DFT results

Within DD-r2SCAN, a pair made of an aluminum dopant on a silicon site and a germanium dopant on a silicon site in alpha-quartz SiO$_{2}$ in No. 154 (net spin 1 μB at charge 0 and 0 μB at charge -1) (remark: such values missed their lab check) is found to have a reorganisation energy λ for q = 0, starting at the q = -1 equilibrium geometry of 1.48 eV, a Huang–Rhys factor in charge state 0, starting from the geometry of charge state -1 of 33, an effective phonon frequency ħΩ for charge state 0 in the 0/-1 configuration coordinate diagram of 38 meV, a reorganisation energy λ for q = -1, starting at the q = 0 equilibrium geometry of 1.72 eV, a Huang–Rhys factor in charge state -1, starting from the geometry of charge state 0 of 32 and an effective phonon frequency ħΩ for charge state -1 in the 0/-1 configuration coordinate diagram of 48 meV. Within r2SCAN meta-GGA, a pair made of substitutional aluminum and substitutional aluminum in Si (net spin 0 μB at charge 0 and 1 μB at charge -1) (remark: such values missed their lab check) is found to have a reorganisation energy λ for q = 0, starting at the q = -1 equilibrium geometry of 0.11 eV, a Huang–Rhys factor in charge state 0, starting from the geometry of charge state -1 of 4.5, an effective phonon frequency ħΩ for charge state 0 in the 0/-1 configuration coordinate diagram of 25 meV, a reorganisation energy λ for q = -1, starting at the q = 0 equilibrium geometry of 0.17 eV, a Huang–Rhys factor in charge state -1, starting from the geometry of charge state 0 of 5.0 and an effective phonon frequency ħΩ for charge state -1 in the 0/-1 configuration coordinate diagram of 33 meV. Within DD-r2SCAN, a pair made of a phosphorus dopant on a carbon site and a hydrogen interstitial in 4H-SiC (on the quasi-cubic site of C, net spin 1 μB at charge +1 and 0 μB at charge 0, in a metastable form at charge +1) (remark: one charge is never the lowest (negative U); such values missed their lab check) is found to have a reorganisation energy λ for q = +1, starting at the q = 0 equilibrium geometry of 0.46 eV, a Huang–Rhys factor in charge state +1, starting from the geometry of charge state 0 of 6.9, an effective phonon frequency ħΩ for charge state +1 in the +1/0 configuration coordinate diagram of 60 meV, a reorganisation energy λ for q = 0, starting at the q = +1 equilibrium geometry of 0.74 eV, a Huang–Rhys factor in charge state 0, starting from the geometry of charge state +1 of 8.7 and an effective phonon frequency ħΩ for charge state 0 in the +1/0 configuration coordinate diagram of 81 meV. Within HISS, a pair made of a carbon dopant on an oxygen site and a silicon dopant on a hafnium site in m-HfO$_{2}$ (on the O site with 4 Hf neighbours at a mean 2.20 Å, net spin 0 μB at charge +2 and 1 μB at charge +1, in a metastable form at charge +2) (remark: it has rearranged away from the named sites; one charge is never the lowest (negative U); such values missed their lab check) is found to have a reorganisation energy λ for q = +2, starting at the q = +1 equilibrium geometry of 1.36 eV, a Huang–Rhys factor in charge state +2, starting from the geometry of charge state +1 of 34, an effective phonon frequency ħΩ for charge state +2 in the +2/+1 configuration coordinate diagram of 35 meV, a reorganisation energy λ for q = +1, starting at the q = +2 equilibrium geometry of 1.34 eV, a Huang–Rhys factor in charge state +1, starting from the geometry of charge state +2 of 35 and an effective phonon frequency ħΩ for charge state +1 in the +2/+1 configuration coordinate diagram of 33 meV. Within DD-r2SCAN, a pair made of a hydrogen interstitial and an oxygen self-interstitial in monoclinic Ga$_{2}$O$_{3}$ (net spin 1 μB at charge +2 and 0 μB at charge +1) (remark: the pair isn't bound at some charges; such values missed their lab check) is found to have a reorganisation energy λ for q = +2, starting at the q = +1 equilibrium geometry of 1.57 eV, a Huang–Rhys factor in charge state +2, starting from the geometry of charge state +1 of 45, an effective phonon frequency ħΩ for charge state +2 in the +2/+1 configuration coordinate diagram of 31 meV, a reorganisation energy λ for q = +1, starting at the q = +2 equilibrium geometry of 1.85 eV, a Huang–Rhys factor in charge state +1, starting from the geometry of charge state +2 of 42 and an effective phonon frequency ħΩ for charge state +1 in the +2/+1 configuration coordinate diagram of 41 meV.